Crystal	Space group	Functional	Shear modulus [GPa]	Young modulus [GPa]
Hg1 Pt1 Te1	F$\bar{4}$3m	r²SCAN+rVV10	8	23